We ran GGA-PBEsol on tetragonal CoAg6Al [P4/mmm] (+2.25% biaxial strain in the (001) plane, other dimensions held) and found that its computed bandgap energy is 0.0 eV.
When tetragonal SrRu2Ga2 [I4/mmm] is calculated with GGA-PBEsol, the E_f is -0.2 eV/atom.